Calculated properties

We ran transition-state theory on optB88-vdW//r²SCAN+rVV10 (no better than guessing on published processes) on the initial uptake of AlCl3 after the inhibitor butanethiol (100 Pa; a layer with a one-molecule gap in each cell wherever it stays) on clean Cu(111) vs. amorphous SiO2 with 4.1 OH/nm² (precursor pressure of 10 Pa) (remark: r2SCAN+rVV10 missed its lab check on sticking probabilities; first steps on ideal surfaces, not a film's selectivity; one patch of a glass that a learned potential made; the limits are for a further step that takes 1 s or no time; the reference surface relaxed to a lower form; the slab has a lower form; this approach missed its lab check on selectivity; uptake on Cu(111) is rough; uptake on SiO2 may be too high) and found that its minimum log10 ratio of the uptake rate on Cu(111) to that on SiO2 at 150 °C is -4.6, its minimum log10 ratio of the uptake rate on Cu(111) to that on SiO2 at 250 °C is -6.9, its upper bound for the uptake rate on Cu(111) relative to that on SiO2, as log10, at 150 °C is -1.5 and its upper bound for the uptake rate on Cu(111) relative to that on SiO2, as log10, at 250 °C is -2.0.